First-principles data

LAK on r2SCAN geometries predicts that a Ga atom (bonded to 4 O; 1.66 Å from the defect) at an O vacancy with one H 4.3 Å away (charge -1; as H on metal; the missing O was bonded to 1 In and 2 Ga; the metals nearest to the vacant site are Ga at 1.6 Å, Ga at 1.7 Å, In at 1.8 Å, Ga at 2.7 Å and Ga at 4.2 Å) in In-Ga-O in the amorphous phase (In:Ga at. ratio 1:1) (remark: such values missed their lab check; a learned potential made the glass; metals trap two of the electrons, and in HSE06 such forms are almost never as stable as charge +1) has a ⁷¹Ga C_Q of -14.1 MHz.
harmonic transition-state theory on RPBE//rev-vdW-DF2 predicts that the reaction MoO2I2* + B* → MoO2I* + BI* on Mo(321) precovered with 16.2 B per nm² (1.11 nm² cell) (remark: it may split as it lands; the search may have missed a lower arrangement of the layer; may be too fast, as any rise to the separated fragments isn't counted) has a log10(kf/s⁻¹) at 200 °C, per site at unit coverages of 11.4, a log10(kf/s⁻¹) at 300 °C, per site at unit coverages of 11.7 and a log10(kf/s⁻¹) at 400 °C, per site at unit coverages of 11.9.
HSE06 hybrid DFT gives polar orthorhombic (Pca21) ZrO2 with Si on 3.12% of the cation sites and Ti on 3.12% of the cation sites (stress-free, one quasi-random Zr30SiTiO64 cell, single domain, axis 1 the long one and 3 along the polarization as counted from fluorite) (remark: not checked against measurements; the polar phase is strongly distorted) a piezoelectric stress constant e31 of -1.48 C/m2, a piezoelectric stress constant e32 of -1.87 C/m2, a piezoelectric stress constant e15 of -0.23 C/m2 and a piezoelectric stress constant e24 of 1.07 C/m2.
r2SCAN+rVV10 gives the reaction 1/2 I2(g) → I(surface) on ruthenium (10-10) surface, bare before adsorption, with 8.7 × 10¹⁴ I atoms/cm² adsorbed (surface area of 0.92 nm² per cell) (remark: this method missed its lab check; its electronic state is in doubt; r2SCAN+rVV10's magnetism here may be an artefact) an integral reaction energy at this coverage, averaged from zero coverage of -2.11 eV and a coverage-averaged reaction energy, 6.5 nm⁻² → this coverage of -0.91 eV.
DFT (PBEsol) gives Co substituting for Al at the Σ7 (321)[-111] symmetric tilt grain boundary in CsCl-type NiAl (one impurity atom per 0.92 nm²) (remark: not checked against measurements) a solute-induced change in the work of separation per solute atom in the Rice-Wang model, lowest-energy site on either fracture surface (negative = embrittling) of 0.36 eV.
DFT (PBEsol) predicts that the band of the antisymmetric Al-N stretch of N bonded to two Al and two C (mixed with the skeletal bend at N bonded to two Al and two C; one mode per cell) at the reacting site after the step SiMe3* → SiMe2* + Me* (earlier: SiMe3(NMe2) dissociates at its bond to NMe2) on pristine Al(111) slab (in-plane cell area of 1.1 nm²) (remark: such values missed their lab check in r2SCAN+rVV10; the product may have lower forms) has an ω_harm of 459 cm-1.
r2SCAN meta-GGA gives Cu replacing Al at the coincidence interface between RuAl(110) and Ti(0001) (one solute per 1.26 nm² of interface, lattice-matched at 10:18 surface cells with a 5.3° twist, mismatch strain of -2.2% and -4.2% taken up by Ti) (remark: not checked against measurements; an idealized interface, with no sites tried inside the Ti; a lower structure may exist; a lower, rearranged form isn't counted; the conductor would break within itself first) a ΔE_seg^FS from substitutional bulk RuAl sites, solute on the Ti fracture surface (negative = bound) of 1.07 eV.
r2SCAN+rVV10//rev-vdW-DF2 predicts that breakdown of SiI2CH3 already adsorbed on Si/Ti-terminated Ti5Si3(0001) into CH3* and SiI2* (remark: not checked against measurements; run without spin, with rev-vdW-DF2's change with spin added; the program warned about an electronic state) has an energy change of the surface reaction, each species adsorbed on its own of -0.56 eV.
ωB97M-V/SMD//B3LYP-D4 gives HF2⁻-induced Ge-H bond rupture in the Ge(SiH3)3-H cluster of SiGe, with NH4⁺, in water (extra explicit H2O: 3, etchant: 1 mol/L, preassociated, pathway: direct, no adduct) (remark: this method missed its lab check; ωB97M-V's barriers for Ge and SiGe are far above those from measured etch rates) a free energy of activation ΔG_act (25 °C, max. rise from reactants or any prior minimum) of 135.4 kJ/mol and a log₁₀(k_TST/s⁻¹) per bond (25 °C, [preassociated etchant] = 1 M) of -10.9.
HSE06 + a hydrogenic model with r2SCAN's band mass gives Si on Al's site in Al4Sb3As in P-43m (an ordered alloy) (remark: spin-orbit coupling matters here, and is left out; this method missed its lab check) a transition level ε(1+/0) measured from the VBM of 1.40 eV and a transition level ε(1+/0) measured down from the CBM of 0.02 eV.
DFT (PBEsol) gives the band of the O-H stretch of OH bonded to Si (3 modes per cell) at the reacting site before the step O-H* + HfCl4 → O-HfCl3* + HCl on Si0.5Ge0.5(100), with OH on each dimer's Si and H on its Ge, on alternate sides of the row (1.2 nm² cell) (remark: one random arrangement of the alloy) a mean bond length ⟨r⟩ of the stretching bonds of 0.973 Å.
rev-vdW-DF2 predicts that the reaction Si2Cl6* → SiCl2SiCl3* + Cl* on Si-terminated Mo3Si(110) precovered with 14.8 F per nm² (1.35 nm² cell) (remark: the layer has a lower arrangement that the search missed; the surface itself rearranges; counts from the reactant's rearranged layer; the top may be too high, as its layer is in a higher form than the reactant's; may include a further rebuilding of the surface; a lower path may have been missed) has a silicon-chlorine distance in the activated complex (bond being broken) of 2.59 Å, a ν‡ (magnitude of the imaginary frequency, fixed slab) of 75 cm-1, a net Bader charge of the adsorbate at the transition state of -0.15 e and a zero-point energy correction to the forward activation energy of -0.02 eV.
r2SCAN+rVV10 with HSE06 band edges predicts that a B interstitial defect in As1 Ge1 Se1 in Pnna, No. 52 (remark: a lower state may be missing; the guest may have taken a host atom's site; a charge may not be stable) has a no-phonon line energy for hole trapping by the defect in charge state 0 of 1.19 eV and a Franck-Condon shift dFC for capture of a hole by a center of charge 0 of 0.75 eV.
harmonic transition-state theory on optB88-vdW//rev-vdW-DF2 gives the Rh(hfac)(CO)2* → Rh(hfac)(CO)* + CO* step on a rhodium(111) surface precovered with 7.6 hydrogen atoms per nm² (1.57 nm² cell, hfac: hexafluoroacetylacetonate) (remark: the same calculation in rev-vdW-DF2 missed its lab check on clean surfaces' barriers; the barrier may be too high, as the path starts above the reactants' lowest state; may be too fast, as any rise to the separated fragments isn't counted) a log10 kf(200 °C) in s⁻¹ of 9.3, a log10 kf(300 °C) in s⁻¹ of 9.9, a log10 kf(400 °C) in s⁻¹ of 10.3 and a common logarithm of the reaction probability per surface collision from the gas phase at 300 °C, layer blocking not included of 0.0.
rev-vdW-DF2 on r2SCAN+rVV10 geometries gives the reaction Si-C + H2S → Si-SH + H-C of one molecule with one Si-C bond in H-free amorphous silicon oxycarbide with 9 at.% C (Si42C10O64 model) (single site chosen for low TS energy, bond length: 2.05 Å, attacked Si coordination: 2 O + 2 C, leaving C coordination: 4 Si, angles to the bond at that C: 100°, 101°, 113°) (remark: barely checked against measurements; the glass is a bond-switching model; probably about 0.2 eV too low, to judge by coupled cluster on molecules) a transition state energy ETS (referenced to the free gas and pristine glass) of 1.46 eV and a barrier to reaction from the molecule's energetically most favourable state beside the bond of 1.91 eV.
harmonic transition-state theory on RPBE//rev-vdW-DF2 predicts that ring opening of adsorbed cyclo[C(CH3)(NCH3)N(CH3)Si] to SiC(CH3)(NCH3)2* on Co(0001) (remark: an earlier saddle may be higher; only an estimate, as no saddle converged) has a log10 kf(200 °C) in s⁻¹ of 2.9, a log10 kf(300 °C) in s⁻¹ of 4.7, a log10 kf(400 °C) in s⁻¹ of 5.9 and a log10(k_−1/s⁻¹), reverse step, T = 300 °C of 10.7.